Computed values

compound, symmetry, method, remark, "(ħω_p,a)² [eV²]", "ħ²ω_p² (Drude, E ∥ b) [eV²]", "(ħω_p,c)² [eV²]"
orthorhombic Pd-Be compound Pd3Be, Cmcm, r2SCAN, not checked against measurements, 38.0, 27.3, 21.5